Calculated properties

bare GaN(10-10), surface Ga atom (bonded to 3 N, and to N of the adsorbate; level with the adsorbate-free surface's top heavy atom) beside intact adsorbed NH3, coverage 1.01 per nm²
functional: r2SCAN on r2SCAN+rVV10 geometries
Ga Bader charge (ground state): 1.62 e
Bader charge of Ga with the core hole (hole charge included): 1.94 e